PET-OMat-S (machine-learned potential) run on wurtzite ZnS, (101̄0) facet, 13.3-Å-thick slab finished: surface energy γ = 0.38 J m⁻²
PBE run on TiTaAl₂ (Pmmm), neutral Ti vacancy, simulation box of 32 atoms finished: N(E) within ~0.4 eV of EF = 0.652 states/eV per atom